At the transition-state theory on rev-vdW-DF2//r²SCAN+rVV10 level, the reaction Ge (adatom) + Si (top layer) → Ge (top layer) + Si (adatom) (an adatom's exchange into the top layer) on clean Si0.75Ge0.25(001)-(2×1) with ain-plane = a_Si (ε = −1.0%) (lateral cell area of 2.36 nm²) (remark: not checked against measurements; a spin crossing wasn't calculated; one random arrangement of the alloy) shows a log10 of the rate constant of crossing the barrier in s⁻¹ (400 °C) of 4.2, a log10 of the rate constant of crossing the barrier in s⁻¹ (600 °C) of 6.3, a log10 of the rate constant of crossing the barrier in s⁻¹ (800 °C) of 7.5 and a log10 of the rate constant of crossing the barrier in s⁻¹ (1000 °C) of 8.4.